Simulation summary

trigonal Sb3Te2S (space group No. 164), neutral B_i center, 48-atom cell
functional: SCAN+rVV10
remark: doubtful
total spin moment m_s of the cell: 0.045 μB
maximum local spin moment: 0.005 μB